Relaxed structures from a DFT study of Sb substituting for Si at the coincidence interface of Si-terminated CoSi2(111) with two sheets of graphene

They can include metastable forms and reference structures, such as a clean host or a free molecule. Learned potentials proposed many of the starting structures, and made any amorphous part.

A slab (C84Co36SbSi71), relaxed in r2SCAN+rVV10 with the first 69 atoms held:
192
Lattice="5.6295 9.7506 0 -11.259 0 0 0 0 30.24" pbc="T T F"
C -9.938 0.454 9.83
C -2.432 0.453 9.834
C -4.844 0.918 9.834
C -1.091 0.918 9.83
C -7.257 1.382 9.833
C -3.504 1.382 9.837
C -9.669 1.847 9.827
C -5.916 1.847 9.832
C -8.33 2.31 9.832
C -0.823 2.311 9.827
C -3.235 2.775 9.834
C 0.517 2.775 9.83
C -5.648 3.239 9.827
C -1.894 3.239 9.832
C -8.061 3.704 9.834
C -4.308 3.704 9.83
C -6.72 4.168 9.83
C 0.786 4.169 9.834
C -1.627 4.632 9.833
C 2.126 4.632 9.837
C -4.04 5.097 9.827
C -0.287 5.098 9.832
C -6.452 5.561 9.827
C -2.7 5.56 9.832
C -5.112 6.025 9.83
C 2.394 6.025 9.834
C -0.019 6.489 9.827
C 3.735 6.489 9.832
C -2.432 6.954 9.834
C 1.321 6.954 9.83
C -4.844 7.419 9.834
C -1.091 7.419 9.83
C -3.504 7.883 9.837
C 4.002 7.883 9.833
C -5.916 8.348 9.832
C 1.59 8.347 9.827
C -0.823 8.812 9.827
C 2.929 8.811 9.832
C -3.236 9.276 9.834
C 0.517 9.275 9.83
C -1.895 9.74 9.832
C 5.611 9.74 9.827
Si -9.134 0.296 13.237
Si -5.378 0.299 13.237
Si -1.629 0.3 13.237
Si -3.504 3.547 13.237
Si 0.252 3.55 13.237
Si -7.258 3.551 13.237
Si -5.378 6.8 13.237
Si -1.629 6.801 13.237
Si 2.125 6.797 13.237
Co -9.133 2.464 13.892
Co -5.382 2.466 13.892
Co -1.626 2.467 13.892
Co -7.255 5.717 13.892
Co -3.503 5.714 13.892
Co 0.248 5.716 13.892
Co -5.382 8.966 13.892
Co -1.626 8.968 13.892
Co 2.126 8.964 13.892
Si -7.257 1.382 14.658
Si -3.504 1.382 14.655
Si 0.249 1.382 14.657
Si -5.38 4.632 14.657
Si -1.627 4.632 14.658
Si 2.126 4.632 14.655
Si -3.504 7.883 14.655
Si 0.249 7.883 14.657
Si 4.002 7.883 14.658
C -6.351 0.385 6.46
C -2.598 0.385 6.458
C -8.764 0.849 6.459
C -5.011 0.849 6.459
C -7.424 1.314 6.46
C 0.082 1.314 6.458
C -9.836 1.778 6.459
C -2.33 1.778 6.458
C -4.743 2.242 6.459
C -0.99 2.242 6.458
C -7.155 2.707 6.459
C -3.402 2.706 6.458
C -5.815 3.171 6.459
C 1.691 3.171 6.458
C -8.228 3.635 6.459
C -0.722 3.635 6.458
C -3.134 4.099 6.458
C 0.619 4.099 6.458
C -5.547 4.564 6.458
C -1.794 4.564 6.458
C -7.96 5.028 6.458
C -4.207 5.028 6.458
C -6.619 5.492 6.458
C 0.887 5.492 6.458
C -1.526 5.957 6.458
C 2.227 5.957 6.458
C -3.938 6.421 6.458
C -0.186 6.421 6.458
C -6.351 6.885 6.458
C -2.598 6.885 6.459
C -5.011 7.35 6.458
C 2.495 7.35 6.458
C 0.082 7.814 6.458
C 3.835 7.814 6.458
C -2.33 8.278 6.459
C 1.423 8.278 6.459
C -4.743 8.743 6.458
C -0.99 8.742 6.459
C -3.403 9.207 6.459
C 4.104 9.207 6.458
C 1.691 9.671 6.459
C 5.444 9.671 6.458
Si -9.136 2.464 16.178
Si -5.381 2.465 16.178
Si -1.628 2.467 16.178
Si -7.258 5.712 16.179
Si -3.503 5.712 16.178
Si 0.245 5.713 16.178
Si -5.38 8.965 16.179
Si -1.628 8.963 16.178
Si 2.123 8.965 16.179
Co -7.257 1.381 16.949
Co -1.628 4.631 16.949
Co -3.504 1.383 16.954
Co 0.249 1.383 16.956
Co -5.378 4.63 16.956
Co 2.123 4.63 16.955
Co -3.502 7.88 16.954
Co 0.247 7.88 16.956
Co 4.002 7.881 16.954
Si -9.132 0.298 17.688
Si -5.382 0.299 17.687
Si -1.628 0.298 17.688
Si -7.257 3.547 17.687
Si -3.501 3.549 17.702
Si 0.245 3.549 17.702
Si -5.38 6.798 17.688
Si -1.628 6.794 17.702
Si 2.125 6.798 17.688
Si -7.269 1.37 19.245
Si -1.639 4.621 19.241
Si -3.515 1.376 19.258
Si 0.235 1.376 19.258
Si -5.387 4.618 19.259
Si 2.107 4.618 19.258
Si -3.512 7.866 19.257
Si 0.232 7.866 19.258
Si 3.99 7.87 19.257
Co -9.144 0.288 19.986
Co -5.394 0.287 19.986
Co -1.64 0.29 19.988
Co -7.269 3.535 19.986
Co -3.509 3.54 20.007
Co 0.23 3.541 20.008
Co -5.39 6.786 19.988
Co -1.64 6.779 20.007
Co 2.111 6.785 19.988
Si -9.145 2.454 20.76
Si -5.392 2.454 20.759
Si -1.639 2.452 20.787
Si -7.268 5.704 20.759
Si -3.517 5.705 20.786
Si 0.239 5.705 20.787
Si -5.392 8.955 20.759
Si -1.639 8.954 20.76
Si 2.114 8.954 20.759
Si -9.145 0.286 22.284
Si -5.394 0.286 22.283
Si -1.64 0.291 22.287
Si -7.27 3.535 22.283
Si -3.517 3.535 22.297
Si 0.236 3.536 22.297
Si -5.388 6.783 22.287
Si -1.64 6.786 22.297
Si 2.108 6.783 22.286
Co -9.147 2.452 23.044
Co -5.394 2.451 23.044
Co -7.27 5.712 23.042
Co -5.402 8.947 23.043
Co 2.121 8.947 23.042
Co -1.641 8.952 23.044
Co -1.641 2.432 23.078
Co -3.534 5.711 23.077
Co 0.253 5.712 23.079
Si 0.255 1.35 23.685
Si -7.271 1.367 23.697
Si -3.537 1.35 23.685
Si -5.419 4.61 23.683
Si 2.137 4.611 23.684
Si -3.523 7.894 23.685
Si 0.241 7.894 23.685
Si 3.989 7.868 23.705
Sb -1.641 4.619 24.292

A slab (C84Co36SbSi71), relaxed in r2SCAN+rVV10 with the first 69 atoms held:
192
Lattice="5.6295 9.7506 0 -11.259 0 0 0 0 30.24" pbc="T T F"
C -9.938 0.454 9.83
C -2.432 0.453 9.834
C -4.844 0.918 9.834
C -1.091 0.918 9.83
C -7.257 1.382 9.833
C -3.504 1.382 9.837
C -9.669 1.847 9.827
C -5.916 1.847 9.832
C -8.33 2.31 9.832
C -0.823 2.311 9.827
C -3.235 2.775 9.834
C 0.517 2.775 9.83
C -5.648 3.239 9.827
C -1.894 3.239 9.832
C -8.061 3.704 9.834
C -4.308 3.704 9.83
C -6.72 4.168 9.83
C 0.786 4.169 9.834
C -1.627 4.632 9.833
C 2.126 4.632 9.837
C -4.04 5.097 9.827
C -0.287 5.098 9.832
C -6.452 5.561 9.827
C -2.7 5.56 9.832
C -5.112 6.025 9.83
C 2.394 6.025 9.834
C -0.019 6.489 9.827
C 3.735 6.489 9.832
C -2.432 6.954 9.834
C 1.321 6.954 9.83
C -4.844 7.419 9.834
C -1.091 7.419 9.83
C -3.504 7.883 9.837
C 4.002 7.883 9.833
C -5.916 8.348 9.832
C 1.59 8.347 9.827
C -0.823 8.812 9.827
C 2.929 8.811 9.832
C -3.236 9.276 9.834
C 0.517 9.275 9.83
C -1.895 9.74 9.832
C 5.611 9.74 9.827
Si -9.134 0.296 13.237
Si -5.378 0.299 13.237
Si -1.629 0.3 13.237
Si -3.504 3.547 13.237
Si 0.252 3.55 13.237
Si -7.258 3.551 13.237
Si -5.378 6.8 13.237
Si -1.629 6.801 13.237
Si 2.125 6.797 13.237
Co -9.133 2.464 13.892
Co -5.382 2.466 13.892
Co -1.626 2.467 13.892
Co -7.255 5.717 13.892
Co -3.503 5.714 13.892
Co 0.248 5.716 13.892
Co -5.382 8.966 13.892
Co -1.626 8.968 13.892
Co 2.126 8.964 13.892
Si -7.257 1.382 14.658
Si -3.504 1.382 14.655
Si 0.249 1.382 14.657
Si -5.38 4.632 14.657
Si -1.627 4.632 14.658
Si 2.126 4.632 14.655
Si -3.504 7.883 14.655
Si 0.249 7.883 14.657
Si 4.002 7.883 14.658
Sb -2.388 4.345 3.902
C -3.039 4.12 6.294
C -1.675 4.592 6.295
C -3.297 2.712 6.409
C -5.708 3.195 6.447
C -0.601 3.647 6.408
C 0.731 4.12 6.447
C -5.445 4.592 6.449
C -4.113 5.065 6.408
C 0.994 5.517 6.444
C -1.416 5.998 6.408
C -0.078 6.451 6.448
C -6.244 0.409 6.483
C -2.491 0.408 6.492
C -8.654 0.873 6.49
C -4.904 0.87 6.477
C -7.314 1.337 6.48
C 0.193 1.337 6.494
C -9.726 1.801 6.485
C -2.223 1.796 6.468
C -4.636 2.261 6.451
C -0.877 2.263 6.468
C -7.044 2.731 6.467
C 1.802 3.193 6.473
C -8.118 3.66 6.471
C -7.855 5.052 6.471
C -6.516 5.519 6.473
C 2.33 5.981 6.465
C -3.837 6.449 6.468
C -6.246 6.911 6.484
C -2.49 6.915 6.468
C -4.907 7.375 6.495
C 2.6 7.375 6.479
C 0.19 7.841 6.476
C 3.941 7.839 6.49
C -2.223 8.304 6.492
C 1.53 8.303 6.482
C -4.636 8.768 6.504
C -0.883 8.768 6.483
C -3.295 9.233 6.5
C 4.211 9.23 6.5
C 1.799 9.694 6.483
C 5.552 9.694 6.504
Si -9.135 2.464 16.177
Si -5.382 2.464 16.177
Si -1.628 2.463 16.175
Si -7.257 5.716 16.179
Si -3.507 5.714 16.175
Si 0.249 5.716 16.175
Si -5.383 8.963 16.18
Si -1.628 8.965 16.178
Si 2.126 8.963 16.179
Co -1.628 4.631 16.942
Co -7.258 1.381 16.954
Co -3.505 1.38 16.957
Co 0.248 1.38 16.959
Co -5.382 4.631 16.959
Co 2.126 4.631 16.956
Co -3.505 7.881 16.957
Co 0.249 7.882 16.958
Co 4.002 7.881 16.964
Si -9.131 0.299 17.696
Si -5.384 0.299 17.695
Si -1.628 0.296 17.695
Si -7.258 3.544 17.694
Si -3.502 3.548 17.682
Si 0.247 3.549 17.683
Si -5.381 6.798 17.694
Si -1.628 6.796 17.682
Si 2.125 6.798 17.694
Si -7.267 1.372 19.247
Si -1.637 4.623 19.229
Si -3.517 1.369 19.257
Si 0.243 1.369 19.258
Si -5.394 4.62 19.258
Si 2.119 4.62 19.255
Si -3.514 7.876 19.256
Si 0.239 7.876 19.257
Si 3.992 7.872 19.268
Co -9.141 0.289 20.004
Co -5.393 0.289 20.003
Co -1.637 0.299 20.006
Co -7.268 3.536 20.002
Co -3.514 3.538 19.98
Co 0.24 3.539 19.981
Co -5.38 6.783 20.005
Co -1.637 6.79 19.981
Co 2.105 6.783 20.004
Si -9.15 2.459 20.762
Si -5.384 2.459 20.761
Si -1.637 2.469 20.756
Si -7.267 5.708 20.757
Si -3.501 5.698 20.755
Si 0.228 5.699 20.756
Si -1.637 8.948 20.763
Si -5.391 8.954 20.759
Si 2.118 8.955 20.758
Si -9.146 0.286 22.303
Si -5.389 0.286 22.302
Si -1.638 0.336 22.308
Si -7.267 3.539 22.302
Si -3.525 3.531 22.27
Si 0.248 3.533 22.27
Si -5.348 6.763 22.307
Si -1.638 6.798 22.269
Si 2.073 6.764 22.307
Co -9.141 2.452 23.05
Co -5.395 2.451 23.049
Co -1.638 2.52 23.03
Co -7.267 5.718 23.032
Co -3.456 5.67 23.029
Co 0.182 5.672 23.03
Co -5.403 8.947 23.035
Co 2.127 8.947 23.034
Co -1.638 8.957 23.051
Si 0.233 1.349 23.666
Si -7.269 1.37 23.71
Si -3.511 1.35 23.666
Si -5.407 4.635 23.664
Si 2.131 4.636 23.664
Si -3.535 7.878 23.667
Si 0.26 7.878 23.667
Si 3.991 7.871 23.669

A slab (C84Co36SbSi71, net moment 3 μB), relaxed in r2SCAN+rVV10 with the first 69 atoms held:
192
Lattice="5.6295 9.7506 0 -11.259 0 0 0 0 30.24" pbc="T T F"
C -9.938 0.454 9.83
C -2.432 0.453 9.834
C -4.844 0.918 9.834
C -1.091 0.918 9.83
C -7.257 1.382 9.833
C -3.504 1.382 9.837
C -9.669 1.847 9.827
C -5.916 1.847 9.832
C -8.33 2.31 9.832
C -0.823 2.311 9.827
C -3.235 2.775 9.834
C 0.517 2.775 9.83
C -5.648 3.239 9.827
C -1.894 3.239 9.832
C -8.061 3.704 9.834
C -4.308 3.704 9.83
C -6.72 4.168 9.83
C 0.786 4.169 9.834
C -1.627 4.632 9.833
C 2.126 4.632 9.837
C -4.04 5.097 9.827
C -0.287 5.098 9.832
C -6.452 5.561 9.827
C -2.7 5.56 9.832
C -5.112 6.025 9.83
C 2.394 6.025 9.834
C -0.019 6.489 9.827
C 3.735 6.489 9.832
C -2.432 6.954 9.834
C 1.321 6.954 9.83
C -4.844 7.419 9.834
C -1.091 7.419 9.83
C -3.504 7.883 9.837
C 4.002 7.883 9.833
C -5.916 8.348 9.832
C 1.59 8.347 9.827
C -0.823 8.812 9.827
C 2.929 8.811 9.832
C -3.236 9.276 9.834
C 0.517 9.275 9.83
C -1.895 9.74 9.832
C 5.611 9.74 9.827
Si -9.134 0.296 13.237
Si -5.378 0.299 13.237
Si -1.629 0.3 13.237
Si -3.504 3.547 13.237
Si 0.252 3.55 13.237
Si -7.258 3.551 13.237
Si -5.378 6.8 13.237
Si -1.629 6.801 13.237
Si 2.125 6.797 13.237
Co -9.133 2.464 13.892
Co -5.382 2.466 13.892
Co -1.626 2.467 13.892
Co -7.255 5.717 13.892
Co -3.503 5.714 13.892
Co 0.248 5.716 13.892
Co -5.382 8.966 13.892
Co -1.626 8.968 13.892
Co 2.126 8.964 13.892
Si -7.257 1.382 14.658
Si -3.504 1.382 14.655
Si 0.249 1.382 14.657
Si -5.38 4.632 14.657
Si -1.627 4.632 14.658
Si 2.126 4.632 14.655
Si -3.504 7.883 14.655
Si 0.249 7.883 14.657
Si 4.002 7.883 14.658
Sb -1.991 3.258 2.87
C -6.214 0.409 6.458
C -2.461 0.408 6.464
C -8.626 0.873 6.458
C -4.873 0.873 6.461
C -7.286 1.337 6.458
C 0.22 1.337 6.464
C -9.699 1.802 6.46
C -2.193 1.801 6.472
C -4.605 2.266 6.465
C -0.852 2.266 6.472
C -7.018 2.73 6.458
C -3.265 2.73 6.473
C -5.678 3.194 6.461
C 1.829 3.195 6.46
C -8.09 3.659 6.458
C -0.584 3.659 6.472
C -2.997 4.123 6.473
C 0.756 4.123 6.464
C -5.409 4.587 6.46
C -1.657 4.588 6.473
C -7.822 5.052 6.457
C -4.069 5.052 6.465
C -6.482 5.516 6.458
C 1.024 5.516 6.46
C -1.388 5.98 6.465
C 2.365 5.98 6.458
C -3.801 6.445 6.461
C -0.048 6.445 6.46
C -6.214 6.909 6.457
C -2.461 6.909 6.461
C -4.873 7.373 6.458
C 2.633 7.373 6.457
C 0.22 7.838 6.457
C 3.973 7.837 6.458
C -2.193 8.302 6.458
C 1.56 8.302 6.458
C -4.605 8.766 6.458
C -0.852 8.766 6.457
C -3.265 9.23 6.458
C 4.241 9.231 6.46
C 1.829 9.695 6.46
C 5.581 9.695 6.46
Si -9.135 2.464 16.177
Si -5.382 2.464 16.177
Si -1.628 2.462 16.175
Si -7.257 5.716 16.179
Si -3.507 5.714 16.175
Si 0.249 5.716 16.175
Si -5.383 8.963 16.18
Si -1.628 8.965 16.178
Si 2.126 8.963 16.179
Co -1.628 4.631 16.942
Co -7.258 1.381 16.954
Co -3.505 1.38 16.957
Co 0.248 1.38 16.959
Co -5.382 4.631 16.958
Co 2.126 4.631 16.956
Co -3.505 7.881 16.956
Co 0.249 7.882 16.958
Co 4.002 7.881 16.963
Si -9.131 0.299 17.695
Si -5.384 0.299 17.695
Si -1.628 0.296 17.695
Si -7.258 3.544 17.694
Si -3.502 3.548 17.682
Si 0.246 3.549 17.682
Si -5.381 6.798 17.694
Si -1.628 6.796 17.682
Si 2.125 6.798 17.694
Si -7.267 1.371 19.247
Si -1.637 4.623 19.229
Si -3.517 1.369 19.257
Si 0.243 1.369 19.258
Si -5.394 4.62 19.258
Si 2.119 4.62 19.255
Si -3.514 7.876 19.256
Si 0.239 7.876 19.257
Si 3.992 7.872 19.268
Co -9.141 0.289 20.003
Co -5.393 0.289 20.003
Co -1.637 0.299 20.006
Co -7.268 3.536 20.002
Co -3.514 3.538 19.98
Co 0.24 3.539 19.981
Co -5.38 6.783 20.005
Co -1.637 6.79 19.981
Co 2.105 6.783 20.004
Si -9.15 2.459 20.762
Si -5.385 2.459 20.761
Si -1.637 2.469 20.755
Si -7.267 5.708 20.757
Si -3.502 5.698 20.755
Si 0.228 5.699 20.756
Si -1.637 8.948 20.763
Si -5.391 8.954 20.759
Si 2.118 8.955 20.758
Si -9.146 0.286 22.302
Si -5.389 0.286 22.302
Si -1.638 0.336 22.307
Si -7.267 3.539 22.302
Si -3.525 3.531 22.27
Si 0.248 3.533 22.27
Si -5.348 6.763 22.307
Si -1.638 6.798 22.269
Si 2.073 6.764 22.306
Co -9.142 2.452 23.05
Co -5.395 2.451 23.049
Co -1.638 2.52 23.03
Co -7.267 5.718 23.032
Co -3.456 5.67 23.029
Co 0.182 5.672 23.03
Co -5.403 8.947 23.035
Co 2.127 8.947 23.034
Co -1.638 8.957 23.051
Si 0.233 1.349 23.666
Si -7.269 1.369 23.71
Si -3.511 1.35 23.666
Si -5.407 4.635 23.664
Si 2.131 4.636 23.664
Si -3.536 7.878 23.667
Si 0.26 7.878 23.667
Si 3.991 7.87 23.668
